O/Ru(0001) at +2% strain after exposure to 30 L of O2 at 400 K was studied in the mean of r2SCAN and BEEF-vdW, where its adsorption energy of the last O atoms equals -2.01 eV and its mean O adsorption energy equals -2.48 eV.
Within r2SCAN (VASP), O_ads on Ir(111) covered with one monolayer of Pt and then dosed with 300 L of O2 at 250 K is found to have an adsorption energy of the last O atoms of -0.727 eV and a mean O adsorption energy of -0.66 eV.